Simulation summary

| crystal | space group | system | method | energy relative to the Pm structure [meV/atom] |
|---|---|---|---|---|
| CNNbTa | No. 38 | Amm2 symmetry before relaxation | PBEsol | 5.65 |
| zinc-blende SiSn | - | - | LDA | -11.15 |